{"compound": "tetragonal ScAu4", "space_group": "No. 87", "method": "r2SCAN", "energy below which phonons contribute half of the electrical resistivity at 77 K [meV]": 8.6}
{"compound": "rhombohedral Y2Ga2Te", "space_group": "No. 166", "method": "PBEsol + SOC", "energy below which phonons contribute half of the electrical resistivity at 77 K [meV]": 15}
{"compound": "orthorhombic PrNiGa2", "space_group": "No. 65", "method": "r2SCAN", "energy below which phonons contribute half of the electrical resistivity at 77 K [meV]": 10}
{"compound": "Co2PdTe4", "space_group": "Fd-3m", "method": "PBEsol + SOC", "energy below which phonons contribute half of the electrical resistivity at 77 K [meV]": 11}
{"compound": "D022 hafnium trialuminide", "space_group": "No. 139", "method": "r2SCAN", "energy below which phonons contribute half of the electrical resistivity at 77 K [meV]": 16}
{"compound": "hexagonal Au2InGa2", "space_group": "No. 194", "method": "PBEsol + SOC", "energy below which phonons contribute half of the electrical resistivity at 77 K [meV]": 7.5}
{"compound": "cubic Li15Ge4", "space_group": "No. 220", "method": "r2SCAN", "energy below which phonons contribute half of the electrical resistivity at 77 K [meV]": 14}
{"compound": "tetragonal CaMg2Au4", "space_group": "No. 139", "method": "PBEsol + SOC", "energy below which phonons contribute half of the electrical resistivity at 77 K [meV]": 7.4}